DFT results

ordered AlP0.2As0.8 (space group Cm), fixed Ga5PAs4 cell; r²SCAN; mh* (harmonic average over directions) 0.289 m_0